tetragonal HfNbGe₂O₈ (P-4m2, No. 115), at a pressure of 4.5 GPa by PBE → lattice parameter a 3.466 angstrom, unit-cell edge length c 10.59 angstrom, ρ 7.111 g/cm3, average nearest-neighbor distance 1.948 angstrom, minimum first-shell distance around Hf 1.990 angstrom, maximum first-shell bond length around hafnium 1.990 angstrom
rhombohedral WMo₆ (R-3, No. 148), biaxial ε_∥ = -2%, (0001) plane by PBEsol → lattice parameter a 11.49 angstrom, unit-cell edge length c 2.774 angstrom, ρ 11.92 g/cm3, average nearest-neighbor distance 2.671 angstrom, minimum first-shell distance around Mo 2.671 angstrom, maximum first-shell bond length around molybdenum 2.774 angstrom
cubic SrNbO₃ (Pm-3m, No. 221), at a pressure of 20 GPa by r2SCAN → lattice parameter a 3.922 angstrom, ρ 6.289 g/cm3, average nearest-neighbor distance 2.124 angstrom [measured: SrNbO3 (cubic perovskite, Pm-3m) at ambient pressure: a = 4.023 Å]
orthorhombic Ba₃ZrTiSnO₉ (Amm2, No. 38) by PBE → lattice parameter a 4.175 angstrom, lattice parameter b 5.859 angstrom, unit-cell edge length c 17.58 angstrom, ρ 6.285 g/cm3, average nearest-neighbor distance 2.207 angstrom